DFT results

transition-state theory on r2SCAN+rVV10 gives the reaction Ge-H* + MoO2Cl2 → Ge-MoO2Cl* + HCl on Si₀.₅Ge₀.₅(100) with OH on the Si end and H on the Ge end of each dimer, placed on alternate sides of the row (cell footprint 1.22 nm², gas pressure set to 10 Pa) (remark: this method missed its lab check on sticking probabilities; a lower path may exist; a lower, reacted state exists; one random arrangement of the alloy; other bonds change too; with estimated vibrations) a log10 of the net rate per site in s⁻¹, ignoring competing reactions (150 °C) of -3.1, a log10 of the net rate per site in s⁻¹, ignoring competing reactions (250 °C) of -2.7, a log10 of the net rate per site in s⁻¹, ignoring competing reactions (350 °C) of -2.4 and a log10 of the net rate per site in s⁻¹, ignoring competing reactions (450 °C) of -2.2.

transition-state theory on r2SCAN+rVV10 predicts that (cyclopentadienyl)trimethoxohafnium adsorbed on a full inhibitor layer of acetylacetone (enol) (bound by Hacac → C5H7O2* + ½ H2; 2.7 per nm²) on bare Cu(111) (1.48 nm² cell, gas at 10 Pa) (remark: not checked against measurements; the inhibitors move aside, over an unknown barrier; with estimated vibrations) has a log10 of the equilibrium fractional coverage by the intact molecule, ignoring reactions (250 °C) of -9.1.

transition-state theory on ωB97M-V//r2SCAN+rVV10 predicts that the reaction O-H* + ZrCp(NMe2)3 → O-Zr(C5H5)(NMe2)2* + HNMe2 (ZrCp(NMe2)3 = (cyclopentadienyl)tris(dimethylamido)zirconium) at a full inhibitor layer of butanethiol (bound by BuSH + OH* → C4H9S* + H2O; 3.3 per nm²), less one molecule per cell, on amorphous HfO₂ surface bearing 6.7 OH groups per nm² (cell footprint 1.19 nm², gas pressure set to 10 Pa) (remark: not checked against measurements; an unconfirmed saddle; one patch of a glass that a learned potential made; the separated products may be too high; with estimated vibrations) has a log10 of the net rate per site in s⁻¹, ignoring competing reactions (150 °C) of 3.4, a log10 of the net rate per site in s⁻¹, ignoring competing reactions (250 °C) of 1.9 and a log10 of the net rate per site in s⁻¹, ignoring competing reactions (350 °C) of 0.9.

transition-state theory on rev-vdW-DF2//r2SCAN+rVV10 gives the reaction [C4H9O3P]H* + Ru(EtCp)(dmpd) → [C4H9O3P]Ru(EtCp)* + Hdmpd (Ru(EtCp)(dmpd) = (2,4-dimethylpentadienyl)(ethylcyclopentadienyl)ruthenium) at a full inhibitor layer of butylphosphonic acid (bound by BuPO3H2 + OH* → PC4H10O3* + H2O; 0.7 per nm²) on methylated amorphous SiO2 (a model of SiOCH), with 2.8 Si-CH3 and 1.4 OH per nm² (1.45 nm² cell, gas at 10 Pa) (remark: not checked against measurements; from a constrained structure, not a true saddle; one patch of a glass that a learned potential made; the slab may have a lower form; the top may be a constrained point on the way into the layer; with estimated vibrations) a log10 of the rate constant of the reaction from the adsorbed state in s⁻¹ (250 °C) of -1.2, a log10 of the reverse rate constant in s⁻¹ (250 °C) of 4.8 and a log10 of the reaction probability per collision (250 °C) of -13.8.

r2SCAN+rVV10 predicts that the reaction Ru(tmm)(CO)3 → C7H5O3Ru* + H* (by C-H scission; Ru(tmm)(CO)3 = tricarbonyl(trimethylenemethane)ruthenium) at a full inhibitor layer of 1,3-diisopropylimidazol-2-ylidene (bound by IiPr → C9H15N2* + ½ H2; 1.9 per nm²) on Ru(0001) (clean surface) (1.57 nm² periodic slab model) (remark: the inhibitors move aside, over an unknown barrier) has a reacting C-H distance at the transition state of 1.55 Å, a reacting H-Ru distance at the transition state of 1.66 Å and a reacting C-Ru distance at the transition state of 2.28 Å.

transition-state theory on rev-vdW-DF2//r2SCAN+rVV10 predicts that tricarbonyl(trimethylenemethane)ruthenium adsorbed on Ge(100)-(2×1), with one H on each dimer atom (1.28 nm² cell, gas at 10 Pa) (remark: not checked against measurements) has a log10 of the equilibrium fractional coverage by the intact molecule, ignoring reactions (250 °C) of -10.4.

HSE06-D3(BJ)//r2SCAN+rVV10 gives the reaction [C6H6N]* + Ru(tmm)(CO)3 → [C6H6N]Ru(tmm)(CO)2* + CO (Ru(tmm)(CO)3 = tricarbonyl(trimethylenemethane)ruthenium) at a full inhibitor layer of aniline (bound by aniline → C6H6N* + H*; 2.7 per nm²), less one molecule per cell, on pristine amorphous Al₂O₃ (1.11 nm² periodic slab model) (remark: not checked against measurements; from a constrained structure, not a true saddle; one patch of a glass that a learned potential made) a transition-state energy (relative to the separated reactants) of 1.65 eV and an activation barrier (from the adsorbed state) of 2.73 eV.

transition-state theory on optB88-vdW//r2SCAN+rVV10 predicts that tricarbonyl(cycloheptatriene)molybdenum adsorbed on a full inhibitor layer of bis(dimethylamino)dimethylsilane (bound by SiMe2(NMe2)2 → SiC4H12N* + C2H6N*; 1.1 per nm²), less one molecule per cell, on bare TiN(100) surface (1.78 nm² periodic slab model) (remark: not checked against measurements; with estimated vibrations) has a Arrhenius activation energy of molecular desorption (250 °C) of 1.94 eV, a log10 of the rate constant of molecular desorption in s⁻¹ (150 °C) of -3.0, a log10 of the rate constant of molecular desorption in s⁻¹ (250 °C) of 1.5 and a log10 of the rate constant of molecular desorption in s⁻¹ (350 °C) of 4.5.

r2SCAN+rVV10 predicts that pentakis(dimethylamido)tantalum adsorbed on a full inhibitor layer of bis(dimethylamino)dimethylsilane (bound by SiMe2(NMe2)2 → SiC4H12N* + C2H6N*; 1.3 per nm²) on uncovered cubic TaN(100) in a distorted form (1.54 nm² periodic slab model) (remark: its electronic state is in doubt; the ideal slab's distortion is peculiar to this cell) has a shortest distance from the molecule's H to the surface's Ta of 3.32 Å, a height of the precursor's Ta above the undisturbed layer's top heavy atom of 3.0 Å and a net Bader charge of the adsorbed molecule of -0.04 e.

transition-state theory on r2SCAN+rVV10 gives the reaction MoF6 → MoF4* + F* + F* at a full inhibitor layer of trimethoxy(propyl)silane (bound by Si(nPr)(OMe)3 → SiC5H13O2* + CH2O* + ½ H2; 2.0 per nm²) on bare Mo(110) (1.54 nm² cell, gas at 10 Pa) (remark: not checked against measurements; from a constrained structure, not a true saddle; the adsorbed precursor is ionized, so this holds only at about one per cell; the inhibitors move aside, over an unknown barrier; the rate leaves out the wait in a deeper state, so may be far too fast; the top may be a constrained point on the way into the layer; with estimated vibrations) a log10 of the net rate per site in s⁻¹, ignoring competing reactions (250 °C) of 4.2, a log10 of the net rate per site in s⁻¹, ignoring competing reactions (400 °C) of 4.1 and a log10 of the net rate per site in s⁻¹, ignoring competing reactions (550 °C) of 4.1.

transition-state theory on optB88-vdW//r2SCAN+rVV10 gives the reaction C2H5O* + H2 → EtOH + H* at a full inhibitor layer of ethanol (bound by EtOH + OH* → C2H5O* + H2O; 3.4 per nm²) on amorphous WO3 with 4.1 OH per nm² (a model of tungsten's native oxide) (1.46 nm² cell, gas at 10 Pa) (remark: r2SCAN+rVV10 missed its lab check on layers' densities and losses; one patch of a glass that a learned potential made; the loss may only thin the layer) a log10 of the net rate per site in s⁻¹, ignoring competing reactions (150 °C) of -21.1, a log10 of the net rate per site in s⁻¹, ignoring competing reactions (250 °C) of -16.6, a log10 of the net rate per site in s⁻¹, ignoring competing reactions (350 °C) of -13.5 and a log10 of the net rate per site in s⁻¹, ignoring competing reactions (450 °C) of -11.3.

r2SCAN+rVV10 gives the reaction Si-H* + SnCl4 → Si-SnCl3* + HCl on H-capped silicon (100)-(2×1) surface, one H on each atom of the dimers (1.18 nm² periodic slab model) (remark: this method missed its lab check on barriers; an approximate top, which may be no true saddle) an activation barrier (from the adsorbed state) of 1.16 eV and a transition-state energy (relative to the separated reactants) of 0.78 eV.

optB88-vdW//r2SCAN+rVV10 predicts that the reaction [C4H9S]* + Ru(tmm)(CO)3 → [C4H9S]Ru(tmm)(CO)2* + CO (Ru(tmm)(CO)3 = tricarbonyl(trimethylenemethane)ruthenium) at a full inhibitor layer of butanethiol (bound by BuSH → C4H9S* + ½ H2; 6.1 per nm²) on bare W(110) (1.48 nm² cell) (remark: not checked against measurements; from a constrained structure, not a true saddle) has a transition-state energy (relative to the separated reactants) of 8.28 eV and an activation barrier (from the adsorbed state) of 8.70 eV.

optB88-vdW//r2SCAN+rVV10 gives the reaction Ru(PhEt)(Et-chd) → Ru(PhEt)* + Et-chd (Ru(PhEt)(Et-chd) = (1-ethyl-1,4-cyclohexadiene)(ethylbenzene)ruthenium) on amorphous InGaZnO₄ surface bearing 6.9 OH groups per nm² (1.16 nm² periodic slab model) (remark: not checked against measurements; one patch of a glass that a learned potential made; the slab has a lower form) a reaction energy (from the separated reactants to the adsorbed products) of -0.84 eV, a reaction energy (from the separated reactants to the separated products) of 0.16 eV, a reaction energy (from the separated reactants to the separated products, with the surface annealed) of -0.10 eV and a desorption energy of the gaseous product of 1.00 eV.

r2SCAN+rVV10 predicts that the reaction Ru(tmm)(CO)3 → C7H5O3Ru* + H* (by C-H scission; Ru(tmm)(CO)3 = tricarbonyl(trimethylenemethane)ruthenium) at a full inhibitor layer of ethanol (bound by EtOH + OH* → C2H5O* + H2O; 5.7 per nm²) on wurtzite CoO(0001) with 5.7 bridging OH per nm² (a model of cobalt's native oxide) (1.40 nm² cell) (remark: not checked against measurements; an unconfirmed saddle; the inhibitors move aside, over an unknown barrier) has a transition-state energy (relative to the separated reactants) of 2.44 eV, an activation barrier (from the adsorbed state) of 2.82 eV and a shift of the transition-state energy by the inhibitor (inhibited less uninhibited surface, each at its best site) of 2.21 eV.